With PBEsol, we obtain for tetragonal ZrSiSe4 [I41/a, no. 88] a formation energy of -0.7 eV per atom.

With HSE06, we obtain for the (10-10) surface of CaMg6Y2 [P6/mmm] (15.6 Å film) a DOS within ~0.2 eV of EF of 0.854 states/eV per atom.

With N12, we obtain for tetragonal Fe3Ni4Ga [I4/mmm, no. 139] a DOS within ~0.4 eV of EF of 0.935 states/eV per atom, a spin polarisation of the electronic states near the Fermi level of -57.52 % and a largest on-site spin moment of 2.554 μ_B.

With r²SCAN, we obtain for Ba2Sr2Au2O [I4/mmm] an average volume per atom of 32 Å³ per atom.